[HSE06] cubic indium(III) arsenide (F-43m, no. 216), Co atom occupying an In lattice site, charge state -1, 3 unpaired electrons (remark: its small supercell probably lowers the symmetry): on-site force constant of Co (softest direction) = 7.4 eV/Å², on-site force constant of Co (intermediate direction) = 7.4 eV/Å², on-site force constant of Co (stiffest direction) = 7.5 eV/Å²